Simulation summary

rock-salt scandium mononitride, +3% biaxial strain in the (001) plane; GGA-PBEsol; lowest Γ-point phonon frequency excluding acoustic modes (imaginary reported as negative) 199.9 cm⁻¹
Mn$_{6}$IrAu intermetallic (P$\bar{6}$m2); MACE-MPA-0 (machine-learned potential); lowest Γ-point phonon frequency excluding acoustic modes (imaginary reported as negative) 68.18 cm⁻¹
Mg$_{5}$PbS$_{2}$Se$_{4}$ (Cm); MACE-MPA-0 (machine-learned potential); lowest Γ-point phonon frequency excluding acoustic modes (imaginary reported as negative) 17.14 cm⁻¹
GeBi$_{2}$Te$_{4}$, nanosheet; MACE-MPA-0 (machine-learned potential); lowest Γ-point phonon frequency excluding acoustic modes (imaginary reported as negative) 25.48 cm⁻¹
AlIn$_{3}$SbAs$_{3}$ (Pmm2); PET-MAD-S 1.6 (machine-learned potential); lowest Γ-point phonon frequency excluding acoustic modes (imaginary reported as negative) 49.74 cm⁻¹
Sc$_{2}$In$_{2}$GaN$_{5}$ (scandium indium gallium nitride) (R3m); GGA-PBEsol; lowest Γ-point phonon frequency excluding acoustic modes (imaginary reported as negative) 85.80 cm⁻¹
HfTiV$_{2}$O$_{8}$ (hafnium titanium vanadium oxide) (C222); CHGNet 0.3.0 (machine-learned potential); lowest Γ-point phonon frequency excluding acoustic modes (imaginary reported as negative) -406.8 cm⁻¹
AlAuC$_{2}$O$_{6}$ (R$\bar{3}$); MACE-MPA-0 (machine-learned potential) (remark: doubtful: it relaxed to a cell whose proportions differ from the given one's by over 8%); lowest Γ-point phonon frequency excluding acoustic modes (imaginary reported as negative) 12.58 cm⁻¹
Co$_{6}$Ag intermetallic (P$\bar{3}$m1); EAM (force field); lowest Γ-point phonon frequency excluding acoustic modes (imaginary reported as negative) 27.00 cm⁻¹
YAl$_{2}$GaN$_{4}$ (yttrium aluminum gallium nitride) (Cmmm); PET-MAD-S 1.6 (machine-learned potential); lowest Γ-point phonon frequency excluding acoustic modes (imaginary reported as negative) -27.20 cm⁻¹
Si$_{3}$Ge$_{2}$Sn (P3m1), +1% biaxial strain in the (0001) plane; r²SCAN; lowest Γ-point phonon frequency excluding acoustic modes (imaginary reported as negative) 59.55 cm⁻¹
Sc2InAlO6 (P-6m2); GGA-PBEsol; lowest Γ-point phonon frequency excluding acoustic modes (imaginary reported as negative) -130.2 cm⁻¹
ZnCdSeTe (Pmm2); LDA; lowest Γ-point phonon frequency excluding acoustic modes (imaginary reported as negative) 43.88 cm⁻¹
CdHgZnSe$_{3}$ (cadmium mercury zinc selenide) (P3m1); PET-OMat-S (machine-learned potential); lowest Γ-point phonon frequency excluding acoustic modes (imaginary reported as negative) 26.57 cm⁻¹
AlZr intermetallic (P$\bar{6}$m2); GGA-PBE; lowest Γ-point phonon frequency excluding acoustic modes (imaginary reported as negative) 150.5 cm⁻¹
HfN (hafnium mononitride) (P6$_{3}$/mmc); GGA-PBE; lowest Γ-point phonon frequency excluding acoustic modes (imaginary reported as negative) 122.1 cm⁻¹